Formula, Symmetry, Case, Method, Result
HfSnO4, Cmmm, "(100) surface, 6.7 Å film", LDA, valence band maximum below the vacuum level 7.98 eV
monoclinic HfGeZrTiO8, Pm, -, PBEsol, cell volume per atom 11.3 Å³/atom